Al3Ta2C4 in P63/mmc, no. 194 was studied in SevenNet-l3i5 (machine-learned potential) (remark: without LO-TO splitting), where its highest zone-center phonon equals 858 cm-1.
Within PBE+D3(BJ), InTe in P-6m2, no. 187 (with the lattice vectors of InSe) (remark: without LO-TO splitting) is found to have a highest zone-center phonon of 238 cm-1.